DFT results

Task: estimate the PBEsol result for Sc4AlInN6 (Cmmm) (remark: doubtful: the cell and its end members may not have kept one structure).
Answer: energy relative to the composition-weighted average of Sc2InN3 and Sc2AlN3 in their I4/mmm forms 20.35 meV/atom